Formula, Space group, System, Functional, Remark, Result
Ru(tmm) adsorbed on Ru(10-11), -, tmm: trimethylenemethane, RPBE//rev-vdW-DF2, the same calculation in rev-vdW-DF2 missed its lab check, "E_form (ref. Ru(s), CH4(g), H2(g)) 4.46 eV"
gas-phase reaction Ir(iPr-amd)(CO)2 → Ir(CO)2 + iPr-amd, -, "iPr-amd: N,N'-diisopropylacetamidinato", ωB97M(2)//PBE0-D3(BJ), not checked against measurements; spin-orbit coupling is treated only roughly, bond dissociation enthalpy at 298 K 458.1 kJ/mol
amorphous InGaZnO4, -, "Zn atom (bonded to 4 O; to 3 O without the defect; 2.62 Å from the defect) at interstitial H (charge +1; as a hydroxyl; nearest metals Zn at 2.3 Å, Zn at 2.6 Å, Zn at 2.6 Å, Zn at 2.7 Å and Ga at 2.8 Å)", r2SCAN, such values missed their lab check; a learned potential made the glass, ⁶⁷Zn quadrupolar coupling constant C_Q -28.8 MHz; quadrupolar asymmetry 0.69
rutile TiO2 with 2 In for Ti and 1 O vacancy in 8 formula units, -, "lowest arrangement found, stress-free, space group Imm2, the ideal rutile cell's axes a ≤ b, single domain at 0 K and fixed strain", LDA, the same calculation in r2SCAN+rVV10 missed its lab check; undoped rutile TiO2 comes out much too soft, avg. static dielectric constant κ 33.5; static dielectric constant ε0 in the a direction 34.3; static κ along the b axis 34.3; static relative permittivity along the c axis 31.7
Mo(110) slab with a p(2×1) array of O adatoms in threefold-coordinated hollows (½ monolayer), -, "O atom (in C5MoO5; bonded to C, and to Mo of the surface; O-C 1.25 Å, O-surface Mo 2.17 Å) of reacted Mo(CO)6 (split into C5MoO5 (on Mo and O) and CO (on Mo)), coverage 0.89 per nm²", r2SCAN on r2SCAN+rVV10 geometries, other products may be lower, ground-state Bader charge of O -1.15 e; q_Bader(O) with the core hole (hole charge included) -0.77 e; Bader electrons gained by the adsorbate upon core-hole creation (overestimates the charge transfer) 0.90
"TiSi2(131) surface step SiCl2N(CH3)2(ad) → SiClN(CH3)2(ad) + Cl(ad) (Strukturbericht C54, Si/Ti-terminated, cell edges a < b < c)", -, -, harmonic transition-state theory on RPBE//rev-vdW-DF2, a reactant or product has no intact minimum, "200 °C forward rate constant, log10(k/s⁻¹) 12.4; 300 °C forward rate constant, log10(k/s⁻¹) 12.5; 400 °C forward rate constant, log10(k/s⁻¹) 12.5"
gaseous Te(tBu), -, name: (tert-butyl)tellurium, ωB97M-V without VV10//ωB97X-D3(BJ), not checked against measurements, mean electronic polarisability at zero frequency 13.9 Å3
"CoSi2(111) without adsorbates, its outer trilayer consisting of one Co plane between two Si planes", -, "surface Co atom (bonded to 7 Si, and to Ti of the adsorbate; 0.5 Å below the adsorbate-free surface's top heavy atom) beside intact adsorbed TiF4, coverage 0.91 per nm²", r2SCAN on r2SCAN+rVV10 geometries, -, ground-state Bader charge of Co -1.26 e; q_Bader(Co) with the core hole (hole charge included) -0.98 e
cubic gallium arsenide, -, point defect Co_i, DD-RSH-CAM, "a lower state may be missing; spin-orbit coupling matters here, and is left out; less sure for a partly filled d or f shell; a charge may not be stable; this method missed its lab check", transition level ε(2+/1+) measured from the VBM 0.28 eV; transition level ε(2+/1+) measured down from the CBM 1.29 eV
amorphous In-Ga-Zn oxide (In:Ga:Zn = 1:4:1), -, "13 O atoms (those within 4 Å of the defect) at an O vacancy (charge 0; the missing O was bonded to 3 Ga; nearest metals Ga at 1.6 Å, Ga at 1.7 Å, Ga at 2.4 Å, Ga at 2.8 Å and Ga at 3.2 Å)", r2SCAN, not checked against measurements; a learned potential made the glass, initial-state ⟨EB(defect) − EB(no defect)⟩ for the O 1s level of the same atoms 0.01 eV
a free-standing (-111) film of 8 cation layers cut from monoclinic (P21/c) ZrO2, -, bare, r2SCAN+rVV10, not checked against measurements, specific surface energy (mean of both faces) 1.36 J/m2; relative energy ΔE referenced to monoclinic P21/c bulk 235.8 meV per cation; absolute value of the vacuum-level discontinuity across the film 0.00 eV
gaseous GeCl3(OtBu), -, -, PBE0-D3(BJ), -, dipole moment 2.62 D; HOMO eigenvalue -8.64 eV; calculated HOMO-LUMO separation 6.88 eV; zero-point vibrational energy (ZPVE) 342.8 kJ/mol; standard molar entropy S°_m(298 K) 470 J/(mol K); ω of the strongest IR band (harmonic) 986 cm-1
"antipolar orthorhombic (Pbca) ZrO2 with La on 6.25% of the cation sites, Gd on 6.25% of the cation sites and compensating vacancies on 3.12% of the O sites", -, "stress-free, one quasi-random Zr28La2Gd2O62 cell", r2SCAN+rVV10, -, average AIM (Bader) charge of La 2.15 e; average AIM (Bader) charge of Zr 2.68 e; average AIM (Bader) charge of Gd 2.21 e; average AIM (Bader) charge of O -1.35 e
reaction Rh(EtCp)(cod)* + O* → Rh(cyclo[CH2CH2CHCHCH2CHCHCH])(EtCp)* + OH* on Rh(211), -, "cod: 1,5-cyclooctadiene", optB88-vdW//rev-vdW-DF2, this method puts whole depositions too far uphill, reaction energy at infinite separation of the adsorbed species -1.16 eV
Al(N(CH3)2)2 on the Al/Sc-terminated Al3Sc(111) surface, -, -, RPBE//rev-vdW-DF2, the same calculation in rev-vdW-DF2 missed its lab check, "formation energy ΔEf with respect to solid aluminum and gaseous CH4, NH3 and H2 3.76 eV"
clean Si(001)-(2×1), -, "reaction BH3(g) → BH2* + H* (dissociative adsorption; BH2 goes to the Sb atom and H to the Si atom) at the two atoms of one dimer (bare Si and bare Sb), 2.36 nm² cell", rev-vdW-DF2//r2SCAN+rVV10, r2SCAN+rVV10 missed its lab check on barriers; a higher saddle may lie on the way; other bonds change too, reverse barrier 0.81 eV
"initially bare α-quartz SiO2(0001), closed by siloxane bridges, after adsorbing 0.7 HCl per nm²", -, 1.44 nm² cell, rev-vdW-DF2//r2SCAN+rVV10, "a rebuilt layer, which a real surface needn't reach", "change in vacuum level on surface modification, aligned to the potential in the slab interior -0.13 eV"
the gas-phase dissociative electron attachment e⁻ + AlClBr → AlBr⁻ + Cl, -, -, r2SCAN-D4//ωB97X-D3(BJ), not checked against measurements, thermodynamic energy threshold E_thr at 0 K 2.90 eV
surface-hydroxylated m-HfO2(-111) (2.3 OH_t and 2.3 OH_br per nm²), -, "C atom (bonded to H, C and S; one of 2 alike) of intact adsorbed thiophene, coverage 0.76 per nm²", r2SCAN on r2SCAN+rVV10 geometries, -, ground-state Bader charge of C -0.23 e; q_Bader(C) with the core hole (hole charge included) -1.26 e; Bader electrons gained by the adsorbate upon core-hole creation (overestimates the charge transfer) 0.13
amorphous 4:1:1 indium-gallium-zinc oxide, -, "O atom (neighbours In at 2.04 Å (which has 5 O), In at 2.08 Å (5 O), In at 2.11 Å (5 O)), defect-free, quenched sample 2, 1 eV broadening, energy scale calibrated to ZnO's measured peak", LAK with a full core hole on r2SCAN geometries, not checked against measurements; a learned potential made the glass, O K-edge XAS peak cross-section (1st of 4 peaks) 0.84 Mb; maximum cross-section σ_max of O K-edge absorption peak 2 of 4 0.82 Mb; O K-edge absorption cross section at the 3rd of 4 peaks 0.43 Mb; photoabsorption cross-section σ at O K-edge peak 4 of 4 0.43 Mb
a (111) superlattice of perovskite SrTiO3 and LaAlO3, -, "1 and 1 cation planes in turn, stress-free, space group I-4, pseudocubic axes a ≤ b ≤ c, single domain at 0 K and fixed strain", PBEsol, the same calculation in r2SCAN+rVV10 missed its lab check; its symmetry isn't settled; omits the quantum motion that keeps real SrTiO3 non-polar, "k value normal to the layers between fields of ±1 MV/cm 53.1; polarization induced by 1 MV/cm (normal to the layers, in the stiffer sense) 4.56 μC/cm²; energy density stored at 1 MV/cm (normal to the layers, in the stiffer sense) 1.90 J/cm³; polarization induced by 1 MV/cm (normal to the layers, in the softer sense) 4.66 μC/cm²; energy density stored at 1 MV/cm (normal to the layers, in the softer sense) 2.04 J/cm³"
Al-doped rutile TiO2 with 2 Al replacing Ti and 1 O vacancy per 16 formula units, -, "lowest arrangement found, (110) film at +2% biaxial strain, space group Cm, the ideal rutile cell's axes a ≤ b", r2SCAN+rVV10, not checked against measurements; the rutile cell can't hold a distortion that may lower it; for one orientation of the dopants; undoped rutile TiO2 comes out much too soft; includes local shifts around the defects, average Ti polar off-centering along a 0.036 angstrom; mean polar off-centring of titanium along the b axis 0.036 angstrom; mean polar off-centring of titanium along the c axis 0.056 angstrom
the transition state of the gas-phase protolysis NiCp2 + HCOOH → Ni(HCOO)Cp + CpH, -, triplet path, ωB97X-D3(BJ), -, breaking nickel–carbon bond distance 2.27 angstrom; bond order (Mayer) of the Ni–C bond undergoing cleavage 0.80; breaking hydrogen–oxygen bond distance 1.27 angstrom; bond order (Mayer) of the H–O bond undergoing cleavage 0.41; incipient Ni–O bond distance 2.01 angstrom; Ni–O Mayer bond order (forming bond) 0.45
amorphous 2:1:1 indium-gallium-zinc oxide, -, "In atom (bonded to 5 O; 3.90 Å from the defect) at an O vacancy holding one H (charge -1; as H on metal; the missing O was bonded to 1 In and 2 Ga; nearest metals Ga at 1.8 Å, In at 2.1 Å, Ga at 2.7 Å, In at 3.2 Å and Zn at 3.3 Å)", HSE06 on r2SCAN geometries, "such values missed their lab check, which had only other elements; a learned potential made the glass; it may ionize in a larger cell; metals trap two of the electrons, and in HSE06 such forms are almost never as stable as charge +1; includes a lasting rearrangement of the glass", quadrupole coupling constant C_Q of ¹¹⁵In -274 MHz
the gas-phase reaction Si(CH3)2(N(CH3)2)2 + Si(O)(OSiH3)3 → Si(CH2)(CH3)(N(CH3)2)2 + Si(OH)(OSiH3)3, -, "second reactant: a molecular model of a non-bridging oxygen, which is an Si-O radical; surface modeled: silica", PW6B95-D3(BJ)//ωB97X-D3(BJ), not checked against measurements, enthalpy of the doublet transition state relative to the separated reactants at 298 K -40.5 kJ/mol
a-Si3N4 with an areal density of 4.3 per nm² for NH2 and 4.3 per nm² for NH, -, "MoCl5 adsorbed on a full inhibitor layer of octylphosphonic acid (bound by OctPO3H2 + NH2* → PC8H18O3* + NH3; 4.3 per nm²), 1.16 nm² cell, gas at 10 Pa", transition-state theory on r2SCAN+rVV10, not checked against measurements; one patch of a glass that a learned potential made; the slab has a lower form; with estimated vibrations, "log10 of the equilibrium fractional coverage by the intact molecule at 400 °C, ignoring reactions -9.5"
fcc Cu(111) with a thin melt-quenched TiN overlayer, -, "layer of 43 atoms per nm², mean of 2 samples, 89 Å² surface cell", r2SCAN, "not checked against measurements; a learned potential made the layer; so thin a layer can crystallize, which makes the result depend on the cell", k∥-conserving fraction of electron reflection 0.30; probability of electron reflection into another band 0.00
4H-SiC, P63mc, "Au on C's site, 4H polytype, hexagonal (h) C site, charge +3", HSE06 (partly with r2SCAN force constants) + T-matrix, "not checked against measurements; the defect's scattering is probably a little low; a weak resonance can come from the cell's size; from a small supercell, whose images affect the defect strongly", phonon frequency at the scattering resonance 2.1 THz
amorphous 2:1:2 indium-gallium-zinc oxide, -, "O atom (bonded to 3 In and 1 Zn; 3.11 Å from the defect) at interstitial H (charge +1; as a hydroxyl; nearest metals In at 2.6 Å, Zn at 2.7 Å, In at 2.7 Å, In at 2.7 Å and In at 2.8 Å)", r2SCAN, such values missed their lab check; a learned potential made the glass, ¹⁷O quadrupole coupling constant (C_Q) -0.90 MHz; quadrupolar asymmetry 0.64
single Ag atom on freestanding monolayer 1H-MoS2 with one Mo and three adjacent S atoms removed from the upper face, -, where it lands from above, r2SCAN+rVV10, this method missed its lab check, height above the mid-plane of the sheet 1.58 angstrom
"wurtzite AlN with La on 25% of the cation sites, with the dopants filling whole columns along c", -, "stress-free, Al36La12N48 cell, lowest unconstrained path found for polarization reversal in 48 formula units", r2SCAN+rVV10, -, transition-state volume per cation 25.42 Å3; axial ratio c/a at the transition state 1.622; calculated energy gap (at the transition state) 2.25 eV
the reaction Ti(NH)Cl4* → Ti(HCl)NCl3* on N/Ti-terminated TiN(100), -, -, rev-vdW-DF2, this method puts whole depositions too far uphill, reaction energy at infinite separation of the adsorbed species 1.38 eV